{"compound": "Cd4Se3S", "space_group": "P-43m", "method": "BLYP", "calculated smallest direct gap [eV]": 0.486}
{"compound": "KCa4AsO3", "space_group": "P-6m2", "system": "-3% biaxial strain in the (10-10) plane, other dimensions held", "method": "HSE06@PBE", "calculated smallest direct gap [eV]": 2.399}
{"compound": "cubic perovskite KNbO3", "system": "+3% equibiaxial strain in (001), other strain components zero", "method": "DFT (PBEsol)", "calculated smallest direct gap [eV]": 2.025}
{"compound": "orthorhombic Ca2In2O5", "space_group": "Ima2", "system": "biaxial ε_∥ = +1%, (001) plane", "method": "HSE06@PBE", "calculated smallest direct gap [eV]": 2.186}
{"compound": "Bi3AsSe6", "system": "two-dimensional crystal, uniaxial strain of +1.2% parallel to the shortest primitive vector", "method": "DFT (r2SCAN)", "calculated smallest direct gap [eV]": 1.295}
{"compound": "orthorhombic Bi2Se3", "space_group": "Pnma", "method": "DFT (PBEsol)", "calculated smallest direct gap [eV]": 0.894, "experimental value": "Bi2Se3 (tetradymite, R-3m): band gap 0.27 eV (298 K)"}
{"compound": "monoclinic SnSi3CGe3", "space_group": "Cm", "system": "+3% equibiaxial strain in (001), other strain components zero", "method": "B3PW91", "calculated smallest direct gap [eV]": 0.934}
{"compound": "cotunnite-type CaH2", "space_group": "Pnma", "system": "+2.25% shear strain between [001] and [100]", "method": "PBE0@PBE", "calculated smallest direct gap [eV]": 5.699}